## Si2H6 adsorbed on Si-terminated TaSi2(10-12) precovered with 9.2 Cl per nm², 1.53 nm² cell
RPBE//rev-vdW-DF2 results
remark: may include a further rebuilding of the surface; the layer is metastable; a rough estimate, and no saddle
energy to press the molecule through the layer, relative to the gas: 2.55 eV